## C18H16O5S (P-1, triclinic)
r²SCAN+rVV10 shifted to the HSE06 gap results
direct absorption onset at α = 1 μm⁻¹: 3.40 eV
calculated absorption edge offset above Eg: 0.12 eV
direct absorption onset at α = 10 μm⁻¹: 3.53 eV
α_direct at λ = 589 nm: 0.00 per μm
theoretical maximum power conversion efficiency of a 0.5 μm thick solar cell from direct absorption: 1.2 %

## MgZn2Se3 (Cc, monoclinic)
r2SCAN meta-GGA results
second-order elastic constant C11: 98.3 GPa
second-order elastic constant C12: 43.5 GPa
second-order elastic constant C13: 36.0 GPa
second-order elastic constant C22: 98.6 GPa
second-order elastic constant C23: 37.0 GPa
second-order elastic constant C33: 104 GPa

## Er2RhSi3 (P63/mmc, hexagonal)
r2SCAN meta-GGA results
EFG tensor eigenvalue Vzz for Rh: 9.63 ×10²¹ V/m²
EFG asymmetry parameter η at the Rh site: 0.00
EFG tensor eigenvalue Vzz for Si: -1.97 ×10²¹ V/m²
EFG asymmetry parameter η at the Si site: 0.33

## LaMgPd2Al (P4/nmm, tetragonal)
r2SCAN meta-GGA results
second-order elastic constant C11: 111 GPa
second-order elastic constant C12: 58.2 GPa
second-order elastic constant C13: 74.0 GPa
second-order elastic constant C33: 105 GPa
second-order elastic constant C44: 20.3 GPa
second-order elastic constant C66: 18.4 GPa

## Hf2Fe2In (Cmmm, orthorhombic)
r2SCAN meta-GGA results
enthalpy of formation: -0.1 eV per atom

## K6TlBr8 (P-31m, trigonal)
r²SCAN+rVV10 results
absolute local spin moment on Tl including SOC: 0.25 μB

## Cu3CrS4 (P-43m, cubic)
r2SCAN meta-GGA results
PDOS(EF) of copper 3d orbitals per eV per atom of Cu: 0.17
PDOS(EF) of chromium 3d orbitals per eV per atom of Cr: 0.99
PDOS(EF) of sulfur 3p orbitals per eV per atom of S: 0.18

## Sc5AsSe5 (C2/m, monoclinic)
r2SCAN meta-GGA results
real part of the dielectric constant at a wavelength of 633 nm: 5.8
ε″(633 nm): 2.4

## Ca5Au (Pnma, orthorhombic)
r2SCAN meta-GGA results
Ca–Au nearest-neighbor distance: 2.96 angstrom

## RbHSO4 (Pc, monoclinic)
r2SCAN meta-GGA results
number of electrons in occupied 2p states per O atom: 4.9
centroid of the occupied O 2p PDOS (E_VBM = 0): -2.75 eV

## Ti4CuZnN2 (P-6m2, hexagonal)
r2SCAN meta-GGA results
imaginary part of the dielectric constant due to interband transitions at 0.5 eV: 47
imaginary part of the dielectric constant due to interband transitions at 0.75 eV: 46
imaginary part of the dielectric constant due to interband transitions at 1 eV: 43
imaginary part of the dielectric constant due to interband transitions at 1.25 eV: 28
imaginary part of the dielectric constant due to interband transitions at 1.5 eV: 20
imaginary part of the dielectric constant due to interband transitions at 2 eV: 16

## SrMn2AsP (I4mm, tetragonal)
r2SCAN meta-GGA results
largest spin magnetic moment in an atom-centered sphere: 3.73 μB
average spin splitting in the highest 1 eV of occupied states: 0.064 eV
average spin splitting in the lowest 1 eV of unoccupied states: 0.052 eV
E(best non-AM order) − E(best AM order): 26 meV per magnetic atom

## Ca2TaPt3Ge4 (P-4m2, tetragonal)
r2SCAN meta-GGA results
second-order elastic constant C11: 152 GPa
second-order elastic constant C12: 97.1 GPa
second-order elastic constant C13: 102 GPa
second-order elastic constant C33: 184 GPa
second-order elastic constant C66: 41.8 GPa

## C8H12BrN3O3S (P21, monoclinic)
r²SCAN+rVV10 results
number of electrons in occupied 2p states per C atom: 2.5
centroid of the occupied C 2p PDOS (E_VBM = 0): -6.06 eV
number of electrons in occupied 1s states per H atom: 0.6
centroid of the occupied H 1s PDOS (E_VBM = 0): -6.44 eV
number of electrons in occupied 2p states per O atom: 4.6
centroid of the occupied O 2p PDOS (E_VBM = 0): -4.08 eV

## Sr2Au4Ga3Bi (P-4m2, tetragonal)
r2SCAN meta-GGA results
enthalpy of formation: -0.6 eV per atom

## LiSrSb (Pnma)
r²SCAN+rVV10 results
hole eff. mass (a direction): 0.18 m0
c-axis hole effective mass: 0.55 m0
effective hole mass parallel to b: 0.80 m0

## Mo2CoNi (Pmm2)
r2SCAN meta-GGA results
largest spin magnetic moment in an atom-centered sphere: 1.28 μB

## Tl4Ba3O9 (R3)
r²SCAN shifted to the HSE06 gap results
n⊥c (λ = 589 nm): 2.64
refractive index along the c axis at 589 nm: 2.82

## LuTiO3 (Cc)
r²SCAN+U shifted to the HSE06 gap results
refractive index at 589 nm at 14° to the c axis: 2.32
refractive index for 589 nm light polarised at an angle of 13° to the a-axis: 2.66
n (E ∥ b, λ = 589 nm): 2.95

## EuBi3O4Cl4 (Pmm2, orthorhombic)
r²SCAN+rVV10 results
convex hull distance ΔE_hull: 0.0 meV per atom
cohesive energy per atom: 4.11 eV per atom
mass density: 7.43 g/cc
DFT+SOC formation energy: -1.774 eV per atom

## BaBiP (Cmcm)
r²SCAN+rVV10 results
mean net atomic charge of Ba from Bader analysis: 1.30 e
mean net atomic charge of Bi from Bader analysis: -0.44 e
mean net atomic charge of P from Bader analysis: -0.86 e

## ZnInAlS4 (I-4, tetragonal)
r2SCAN meta-GGA results
enthalpy of formation: -1.0 eV per atom

## SrIn4 (C2/m, monoclinic)
r2SCAN meta-GGA results
average atomic basin volume of strontium from Bader analysis: 21.4 Å^3
average atomic basin volume of indium from Bader analysis: 30.3 Å^3

## Ag3Zn4F12 (Im-3, cubic)
HSE06 hybrid DFT results
maximum absolute local magnetic moment on Ag (atomic-sphere integration): 0.23 μB